DFT results

## reaction RhO(Cp)* → RhO* + (Cp)* on Rh(211)
r²SCAN+rVV10//rev-vdW-DF2 results
remark: the same calculation in rev-vdW-DF2 missed its lab check; a bond is so stretched that an adsorbate may be little more than its pieces; the saddle has no imaginary mode on a rigid slab; the slab's lower magnetic state isn't used
forward activation barrier from the adsorbed reactant: 0.32 eV

## *HCOOH → *COOH + *H over W(110)
rev-vdW-DF2 results
remark: this method missed its lab check
forward activation barrier from the adsorbed reactant: 0.50 eV
Ea,app (from the gas-phase reactant): -1.30 eV